Q: What does G0W0@ωB97X-D3(BJ)//ωB97X-D3(BJ) give for gaseous WCl5(AsH3) (name: (arsine)pentachlorotungsten) (remark: not checked against measurements)?
A: The IE of occupied level 7, numbered from the top with degenerate levels merged is 12.8 eV, the IE of occupied level 8, numbered from the top with degenerate levels merged is 13.1 eV, the IE of occupied level 9, numbered from the top with degenerate levels merged is 13.4 eV, the IE of occupied level 10, numbered from the top with degenerate levels merged is 13.7 eV, the IE of occupied level 11, numbered from the top with degenerate levels merged is 13.9 eV and the IE of occupied level 12, numbered from the top with degenerate levels merged is 14.3 eV.

Q: What does BEEF-vdW on rev-vdW-DF2 geometries give for an ordered monolayer of the sulfonic acid C6H6O3S (R-SO3H → RSO3* + ½ H2, R = phenyl) on bare Al(111) (remark: this kind of calculation missed its lab check)?
A: The energetically most favorable coverage on a per-molecule basis (out of 3.63, 4.15 and 4.84) is 3.63 molecules/nm².

Task: estimate the DFT-PBEsol result for the band of the rock of CH3 bonded to C (mixed with the rock of CH2 bonded to two C; rock of CH2 bonded to C and Si; one mode per cell) at the reacting site after the step Si-H* + Si(nPr)(OMe)3 → Si-Si(nPr)(OMe)2* + MeOH on (2×1)-reconstructed Si(100) surface with each dimer atom capped by a single H (cell covering 1.2 square nanometres) (remark: the product may have lower forms).
Answer: harm. freq. 762 cm-1

Q: What does PBEsol ΔSCF on r²SCAN+rVV10 geometries give for a surface Hf atom (bonded to 6 O, and to Cl of the adsorbate; 1.9 Å below the adsorbate-free surface's top heavy atom; one of 2 alike) beside intact adsorbed SnCl4 on HfO2(-111) (monoclinic, hydroxylated, 2.3 terminal OH nm⁻² + 2.3 bridging OH nm⁻²) (surface coverage 0.76 nm⁻²) (remark: its lab check passed, but had no case like this; a bond of the surface opens; less sure for a transition metal in a compound)?
A: The Hf 4f7/2 BE shift from the substrate signal is -0.01 eV.

Q: What does rev-vdW-DF2 give for Ir(100) with adsorbed SiOC(CF3)(CHC(CF3)(O)) (remark: some starts fell apart, so it may be short-lived)?
A: The minimum adsorbate–surface O–Ir distance is 2.07 Å, the minimum adsorbate–surface C–Ir distance is 2.11 Å, the minimum adsorbate–surface Si–Ir distance is 2.35 Å, the longest intra-adsorbate O-C bond length is 1.35 Å, the longest C–C bond in the adsorbed species is 1.64 Å and the O–Si bond length in the adsorbate is 1.76 Å.

Q: What does optB88-vdW//rev-vdW-DF2 give for the reaction AlH(CH3)2Cl* + Cu* → Al(CH3)2Cl* + CuH* on Al/Cu-terminated η2-CuAl(001) (axes b < c < a) (remark: this method puts whole depositions too far uphill)?
A: The reaction energy relative to isolated adsorbed species, without coadsorbate interactions is -0.36 eV.

Q: What does r²SCAN on HSE06 geometries give for the aluminum-boron pair (AlSi–BC) in 4H-CSi (P63mc) (4H polytype, charge +1, spin 1/2, on the hexagonal site of Si and the quasi-cubic site of C, about Cs symmetry, nucleus: Al with 3 C at 1.93 Å and 1 B at 2.38 Å, part of the defect, 2.38 Å from the atom with the most spin) (remark: this charge is never the stable one; probably depends on the cell's size; a mean over unlike nuclei or directions)?
A: The quadrupole coupling constant CQ(²⁷Al) is 25.4 MHz and the N↑ − N↓ in the atom's Voronoi cell is 0.001 electrons.

Q: What does r²SCAN with a full core hole give for an O atom (neighbours In at 2.09 Å (which has 5 O), In at 2.18 Å (6 O), In at 2.22 Å (6 O), In at 2.27 Å (6 O)) in In2O3 (amorphous) (pristine structure from quench run 7, 1 eV line broadening, absolute energy scale set by the measured peak of ZnO) (remark: not checked against measurements; a learned potential made the glass)?
A: The X-ray absorption cross-section σ at O K-edge peak 1 of 3 is 1.17 Mb, the σ_abs at O K-edge peak 2 of 3 is 0.84 Mb and the σ_peak (O K-edge XAS, peak 3 of 3) is 0.87 Mb.

Q: What does r²SCAN ΔSCF give for the silicon-silicon pair (SiLa–SiLa) in hexagonal La2O3 (P-3m1) (charge 0, atom: Si with 3 O at 1.72 to 1.81 Å and 1 La at 3.23 Å, part of the defect) (remark: such values missed their lab check; the frozen core may make Si's shifts 10 to 20% too large)?
A: The Si 2p XPS chemical shift vs. Si on the La site (q = +1) is -1.64 eV, the initial-state term of ΔEB(Si 2p) (reference: Si on the La site, defect charge +1) is -1.04 eV and the Si 2p XPS shift due to final-state effects (referenced to silicon substituting for lanthanum in the +1 charge state) is -0.60 eV.

Task: estimate the ωB97M-V//ωB97X-D3(BJ) result for the gas-phase ion-pair formation e⁻ + HfCl3(hmds) → HfCl2(hmds)⁺ (rearranged) + Cl⁻ + e⁻ (hmds: bis(trimethylsilyl)amido) (remark: not checked against measurements).
Answer: thermochemical onset at 0 K 7.11 eV

Task: estimate the r²SCAN molecular dynamics result for the recoil ejection of WCl from the surface of surface obtained by adding 1.2 Cl atoms per nm² to bare W(110) (kick along the outward normal to the group WCl as a whole with ligands that it shared with its neighbours, which has 10 W-W and 2 Cl-W bonds to the surface and whose W lies 1.91 Å below the highest atom, 0.85 nm² cell at 0 K) (remark: not checked against measurements).
Answer: kinetic energy left in the outward centre-of-mass motion of WCl once free of the surface, estimated for a recoil of 11.95 eV 0.05 eV, kinetic energy left in the outward centre-of-mass motion of WCl once free of the surface, estimated for a recoil of 12.61 eV 0.67 eV and kinetic energy left in the outward centre-of-mass motion of WCl once free of the surface, estimated for a recoil of 15.4 eV 3.59 eV

Task: estimate the optB88-vdW//rev-vdW-DF2 result for the reaction AlH(CH3)2* → Al(CH3)2* + H* on Al/Sc-terminated Al3Sc(111) precovered with 10.3 Sc per nm² (1.16 nm² cell) (remark: the same calculation in rev-vdW-DF2 missed its lab check on clean surfaces' barriers; the program warned about an electronic state; it may split as it lands).
Answer: transition-state energy relative to the adsorbed reactant 0.15 eV

Task: estimate the ωB97X-D3(BJ) result for the gas-phase ligand exchange TaBr5 + SiH2I2 → TaBr4I + SiH2BrI.
Answer: ΔS of reaction at 1 bar and 298 K 13.9 J/(mol K) and ΔZPE_rxn 0.4 kJ/mol

Q: What does BEEF-vdW on rev-vdW-DF2 geometries give for an ordered monolayer of the thiol C11H24OS (R-SH → RS* + H*, R = 11-hydroxyundecyl, H* on a surface anion) on bare monoclinic ZrO2(-111) (remark: not checked against measurements; a small difference, which magnifies errors; at one density or more, protons moved, so the layer isn't quite the equation's product)?
A: The incremental reaction energy per added molecule (2.25 → 4.51 nm⁻², negative if exothermic) is -0.9 eV.

Task: estimate the DFT-PBEsol result for layered-perovskite (Ruddlesden–Popper) Sr5Ti4O13 with 2 Ti→Al substitutions and 1 O vacancy per 2 formula units (lowest-energy arrangement found, stress-free relaxation, SG C2, a ≤ b per the ideal Ruddlesden-Popper cell, single domain at 0 K with strain fixed) (remark: the same calculation in r2SCAN+rVV10 missed its lab check; the cell is polar, so this may be a frozen ferroelectric's response).
Answer: average static dielectric constant 98.4, static dielectric constant along a 130, static κ along the b axis 133 and zero-frequency relative permittivity for E ∥ c 32.4

Q: What does RPBE//r²SCAN+rVV10 give for the etch step (*N)3SiF + HCl(g) → (*N)2SiClF + *NH (HCl breaking the Si-N back bond) on β-phase Si3N4 (10-10) surface functionalized with NH2 at 4.5 groups/nm² and NH at 4.5 groups/nm² (computational cell spanning 1.32 nm² in the surface plane) (remark: not checked against measurements)?
A: The ΔE (separated reactants → product) is 0.94 eV and the reaction energy at the most favourable site found (product relative to separated reactants) is 0.70 eV.

Task: estimate the r²SCAN+rVV10//rev-vdW-DF2 result for dissociation of adsorbed AlHCl into AlCl* and H* on Al-terminated NiAl(100) (remark: the same calculation in rev-vdW-DF2 missed its lab check).
Answer: transition-state energy relative to the adsorbed reactant 0.46 eV

Task: estimate the r²SCAN+rVV10 result for the etch step (*Ge)2(*GeI)GeI → the surface without it + GeI2(g) (GeI2 leaving, with its neighbour's I; once the site has reacted with 1 I2) on clean Ge(100) p(2×2) with asymmetric dimers (simulation cell with a 1.28 nm² cross-section parallel to the surface) (remark: for the first to leave a perfect terrace; its electronic state is in doubt).
Answer: ZPE correction to the reaction energy toward the non-interacting products -0.07 eV

Task: estimate the LAK on r²SCAN geometries result for a Ga atom (bonded to 4 O; 2.69 Å from the defect) at interstitial H (charge +1; as a hydroxyl; nearest metals In at 2.6 Å, Zn at 2.7 Å, In at 2.7 Å, Ga at 2.7 Å and In at 3.0 Å) in amorphous In-Ga-Zn oxide (In:Ga:Zn = 2:1:2) (remark: such values missed their lab check; a learned potential made the glass).
Answer: C_Q (e²qQ/h) of ⁷¹Ga 19.1 MHz

Task: estimate the DFT-r2SCAN result for a Zn atom (neighbours O at 1.91, 1.99 and 2.06 Å; H at 1.63 Å; nearest metal Zn at 2.71 Å; 1.63 Å from the defect) at an O vacancy holding one H (charge -1; as H on metal; the missing O was bonded to 3 In and 1 Zn; nearest metals Zn at 2.1 Å, In at 2.3 Å, In at 2.5 Å, In at 2.5 Å and In at 2.8 Å) in low-density amorphous structure of InGaZnO4 at 5.53 grams per cubic centimetre (remark: such values missed their lab check; a learned potential made the glass; it may ionize in a larger cell; metals trap two of the electrons, and in HSE06 such forms are almost never as stable as charge +1).
Answer: ⁶⁷Zn quadrupole coupling constant (C_Q) -21.6 MHz and EFG asymmetry parameter η 0.82

Q: What does DD-PBE0 on HSE06 geometries give for the fluorine-tungsten pair (FO–WHf) in HfO4Zr (Pc) (polar orthorhombic phase, Hf and Zr in alternate (001) planes, charge -1, spin 1, on the O site with 2 Hf and 1 Zr at a mean 2.11 Å, about C1 symmetry, nucleus: O with 2 Zr at 1.99 to 2.10 Å and 1 W at 2.06 Å, 2.06 Å from the atom with the most spin) (remark: the sign means little, as η is near 1)?
A: The quadrupolar coupling constant χ of oxygen-17 is -1.77 MHz.

Task: estimate the HSE06 on r²SCAN geometries result for an O atom (bonded to 2 Ga and 1 Zn; 3.13 Å from the defect) at interstitial H (charge -1; as H on metal; nearest metals Zn at 1.6 Å, Zn at 1.8 Å, Ga at 2.9 Å, Zn at 3.2 Å and Zn at 3.3 Å) in amorphous Ga-Zn oxide (Ga:Zn = 1:1) (remark: such values missed their lab check; a learned potential made the glass; usually not the lowest form at this charge).
Answer: ¹⁷O C_Q 6.38 MHz

Q: What does DFT-r2SCAN give for one impact of a neutral 5 eV O atom on amorphous SiO2 with 1.4 free OH groups per nm² (impacting along the normal, in-plane distances 0.34 Å from O (0.6 Å below the top) and 1.46 Å from Si (1.2 Å below the top), at 0 K, when the force on the projectile peaks) (remark: not checked against measurements; one trajectory, not a mean; a learned potential made the glass)?
A: The potential energy relative to the slab at rest and the projectile at infinity is 1.83 eV.

Q: What does optB88-vdW//rev-vdW-DF2 give for Al(CH3)3 adsorbed on a Ru(0001) slab already carrying 3.1 Me-amd per nm² (1.59 nm² cell, Me-amd: N,N'-dimethylacetamidinate) (remark: the same calculation in rev-vdW-DF2 missed its lab check on clean surfaces; a pose with a barely broken bond is lower; an adsorbed state may be short-lived; it may split as it lands; the clean surface's cell may differ in width; it binds differently on the clean surface)?
A: The change in E_ads with respect to the pristine surface (positive = less strongly bound) is 1.09 eV.